First-principles data

DFT (r2SCAN) gives ScTi₂Ir₉ (P4/mmm, tetragonal) a DOS within ~0.4 eV of EF of 0.806 states/eV per atom.
DFT (LDA) predicts that Ru on the Co site in Co₂FeSi (Fm3̄m, cubic) (site fraction 1/16) has a DOS within ~0.4 eV of EF of 1.209 states/eV per atom, an electron spin polarization in an energy window around EF of -61.26 % and a largest atomic spin magnetic moment of 2.542 μB.
r2SCAN+rVV10 predicts that Ti on the Nb site in 2H-niobium diselenide (site fraction 1/8) (remark: doubtful: the cells may be in different spin or electronic states, so their differences needn't come from the stated change) has a DOS within ~0.4 eV of EF of 0.365 states/eV per atom.
hybrid DFT (HSE06) predicts that neutral Al on the As site (site 1 of 5) in Ga₃Al₃NAs₅ (Pm, monoclinic) (calculated in a cell of 24 atoms) has a DOS within ~0.4 eV of EF of 0.142 states/eV per atom.
DFT (r2SCAN) gives Au on the Ag site in AgTlO₂ (R3̄m, rhombohedral) (11.1% Au substitution) a DOS within ~0.4 eV of EF of 0.263 states/eV per atom.
vdW-DF-cx predicts that neutral Al on the Co site in CoAl₃ (Cmcm, orthorhombic) (calculated in a cell of 24 atoms) has a DOS within ~0.4 eV of EF of 0.340 states/eV per atom.
hybrid DFT (HSE06) predicts that Ni₂ZnAl₂ (P4/mbm, tetragonal) has a DOS within ~0.4 eV of EF of 0.174 states/eV per atom.
DFT (LDA) gives YCu₃Al₂ (Cmcm, orthorhombic) a DOS within ~0.4 eV of EF of 0.430 states/eV per atom.
DFT (LDA) predicts that a neutral Cl monovacancy (site 1 of 2) in Na₂AgPbCl₆ (R3, rhombohedral) (calculated in a cell of 30 atoms) has a DOS within ~0.4 eV of EF of 0.264 states/eV per atom.
DFT (LDA) predicts that TiInAl₂N₄ (Pm, monoclinic) has a DOS within ~0.4 eV of EF of 0.413 states/eV per atom, an electron spin polarization in an energy window around EF of 15.89 % and a largest atomic spin magnetic moment of 0.413 μB.
DFT (PBEsol) predicts that Ta substituting for Hf in HfNb2Mo (F-43m) (1 in 8) has a DOS within ~0.4 eV of EF of 1.329 states/eV per atom.
DFT (r2SCAN) predicts that O on the S site (site 1 of 2) in Sc₆Ge₂PS₃ (P1̄, triclinic) (site fraction 1/9) has a DOS within ~0.4 eV of EF of 0.240 states/eV per atom.
optB88-vdW predicts that Si on the P site (next to 5 Nb and 1 Ta) in Ta₂Nb₄As₃P₃ (Cm, monoclinic) (site fraction 1/9) has a DOS within ~0.4 eV of EF of 0.343 states/eV per atom.
DFT (PBEsol) gives Fe₂Co₄Ni₃Pd (P1, triclinic) a DOS within ~0.4 eV of EF of 1.104 states/eV per atom, an electron spin polarization in an energy window around EF of -55.15 %, a largest atomic spin magnetic moment of 2.564 μB and a formation energy referenced to the C2/m phases of FeCo₂Ni₂ and FeCo₂Pd₂ of 12.47 meV per atom.
hybrid DFT (HSE06) gives a neutral C interstitial in Nb₃Ru (Fm3̄m, cubic) (calculated in a cell of 32 atoms) a DOS within ~0.4 eV of EF of 0.483 states/eV per atom.
r2SCAN+SOC predicts that HfZrPd12In2 (I4/mmm) has a DOS within ~0.4 eV of EF of 0.371 states/eV per atom.